Calculated properties

crystal & space group & system & theory & theoretical smallest direct gap [eV] \\
\hline
Li$_7$O$_2$Cl$_3$ & I4/mmm, no. 139 & at 1.5 GPa & rSCAN & 6.019 \\